{"formula": "orthorhombic tantalum(V) nitride", "case": "nitrogen-site fluorine, 8f site, 3-fold Ta coordination, ⟨d⟩ = 2.01 Å", "xc": "HSE", "distance from the F atom to its nearest neighbour, Ta (charge +2) [Å]": 2.16, "displacement of the F atom from the lattice site (charge +2) [Å]": 0.06}